Simulation summary

BaZnO₂ (Cmcm) by optB88-vdW -> calculated smallest direct gap 2.229 eV
α-O (C2/m) by rVV10 -> lowest optical phonon at the zone centre (negative if imaginary) 21.09 cm⁻¹
Ga2Te4S (C2/m) by HSE06+D3(BJ) -> mean electron mass 0.29 electron masses
scheelite LuNbO₄ (I4₁/a), (001) biaxial strain, ε = -0.5% by HSE12s -> calculated band gap 5.66 eV
AgCNS (R3m), ε = +1.5% along [1-100], all other strain components zero by HSE06 hybrid DFT -> calculated smallest direct gap 3.784 eV
ordered Ta₀.₅Nb₀.₅PO₅ (Amm2) by r2SCAN+D3(BJ) -> volume 13.4 Å³ per atom
ordered Hg₀.₅Cd₀.₅S₀.₅Te₀.₅ (R3m) by revTPSS -> energy of formation -0.21 eV per atom
InAlB₂Sb₃P (Pmm2) by DFT (PBEsol) -> bulk modulus 70 GPa
CaSnF₆ (P312) by r2SCAN meta-GGA -> static permittivity 5.3
KY₂NbO₆ (C2/m) by MGGAC (remark: doubtful) -> mean electron mass 3.69 electron masses
ZrAgIn₂ (P4/mmm) by DFT-LDA -> density of states within about 0.2 eV of the Fermi level 0.368 states/eV per atom, mean Fermi velocity 5.901 10⁵ m/s
Sc₂CSe (P6₃/mmc) by DFT (PBEsol) -> lowest optical phonon at the zone centre (negative if imaginary) 108.3 cm⁻¹
K₃BrCl₂F₆ (C2/m) by DFT-LDA -> mean electron mass 1.26 electron masses
ordered Cd₀.₅Zn₀.₅S₀.₇₅Se₀.₂₅ (R3m) by HLE16 -> mean electron mass 0.25 electron masses
Cu₂ZnPbS₂Se₂ (Fmm2) by DFT (PBEsol) -> density of states within about 0.2 eV of the Fermi level 0.301 states/eV per atom, shear modulus (Hill average) 21.87 GPa, Young's modulus (Hill average) 59.19 GPa, Poisson's ratio (Hill average) 0.353, longitudinal speed of sound in a polycrystal 4.025 km/s, transverse speed of sound in a polycrystal 1.918 km/s
ordered Cd₀.₈Hg₀.₂Se (I-4) by r2SCAN meta-GGA -> calculated smallest direct gap 0.680 eV
Cs3Au3P2 (R-3m), +1.5% uniaxial strain along [11-20] by HSE06 hybrid DFT -> calculated band gap 1.71 eV
Y₄Te₃Se₂S₂ (C2) by r2SCAN meta-GGA -> mean distance from S to its 4 nearest neighbours 2.781 Å, mean distance from Se to its 4 nearest neighbours 2.805 Å
HgCd₅Se₂Te₄ (P3m1) by r2SCAN+D4 -> volume 32.7 Å³ per atom
ordered In₀.₅Al₀.₅P (I-42d), (001) biaxial strain, ε = -1.5% by GFN1-xTB (tight binding) -> energy relative to the unstrained cell 3.194 meV/atom, mean in-plane stress, positive in tension -1.461 GPa
Sr3Ca5As4 (C2), +1.12% shear strain between [010] and [001] by MACE-MPA-0+D3(BJ) (machine-learned potential) -> lowest optical phonon at the zone centre (negative if imaginary) 45.35 cm⁻¹
YAu₂Zn₃ (P6/mmm) by DFT (PBEsol) (remark: without LO-TO splitting) -> top optical phonon 241 cm⁻¹
VMoNbS₆ (Cm), (001) biaxial strain, ε = +1% by r2SCAN+D3(BJ) (remark: without LO-TO splitting) -> top optical phonon 417 cm⁻¹
W₅VN₆ (P-6m2) by MACE-MPA-0 (machine-learned potential) -> volume 9.7 Å³ per atom